Simulation summary

cubic zinc selenide (110) on top of cubic strontium titanate (100), lattice match 3 by r2SCAN+rVV10 => work of separation 0.639 J/m², shortest distance across 1.94 Å, interface dipole 2.42 eV
zircon-type hafnium silicate (110)/tetragonal manganese(II) fluoride (101) heterojunction by r2SCAN+rVV10 with HSE06 band edges => valence offset (film less substrate) -0.862 eV, conduction offset (film less substrate) 1.61 eV
fcc copper(100) on top of orthorhombic Ba₅Sb₄(100) by r2SCAN+rVV10 => shortest distance across 2.48 Å, interface dipole 0.590 eV
cubic SrIn (Pm3̄m), partner: MgO(001), face: (0 0 1) by r²SCAN => work of adhesion to MgO(001) by r2SCAN 0.43 J/m², wetting ratio with MgO(001) by r2SCAN 0.26
tetragonal V₃B₂(100)/tetragonal tin(IV) fluoride (001) stack by r2SCAN+rVV10 with HSE06 band edges (remark: this method failed a lab check: a barrier's change between two metals on one substrate) => electron barrier -0.175 eV, hole barrier 5.72 eV
InGaAs₂(110) covered by hafnium monosilicide by r2SCAN with HSE06 band edges (remark: this method failed a lab check: a barrier's change between two contacts on one III–V crystal; this method failed a lab check: a barrier's change between two nitrides or other such compounds on Si or Ge) => electron barrier -0.170 eV, hole barrier 0.689 eV
trigonal BaMg₂P₂(101̄1) on top of cubic strontium zirconate (100) by r2SCAN+rVV10 => work of separation 1.41 J/m², shortest distance across 2.21 Å, interface dipole 0.336 eV
amorphous Al0.5Hf0.5O1.27N0.32 on GaN by dielectric-dependent PBE0 (remark: a learned potential made the glass) => computed insulator gap 5.51 eV